Computed values

- a-InGaZnO4 obtained at a quenching rate of 3 K ps⁻¹, Zn atom (bonded to 4 O; 3.96 Å from the defect) at an O vacancy (charge +2; the missing O was bonded to 1 In, 1 Ga and 2 Zn; nearest metals Zn at 1.8 Å, Zn at 1.8 Å, Ga at 2.7 Å, In at 3.0 Å and Zn at 3.0 Å): LAK on r2SCAN geometries (remark: such values missed their lab check; a learned potential made the glass; includes a lasting rearrangement of the glass) QCC C_Q for Zn-67 23.2 MHz
- a-In–Ga–Zn–O with cation ratio In:Ga:Zn = 1:3:6, Zn atom (bonded to 4 O; 3.46 Å from the defect) at an O vacancy holding two H (charge +2; as one H on metal and a hydroxyl; the missing O was bonded to 1 Ga and 3 Zn; nearest metals Ga at 1.7 Å, Zn at 2.0 Å, Zn at 2.1 Å, Zn at 2.4 Å and Ga at 3.3 Å): HSE06 on r2SCAN geometries (remark: such values missed their lab check; a learned potential made the glass; includes a lasting rearrangement of the glass) QCC C_Q for Zn-67 18.7 MHz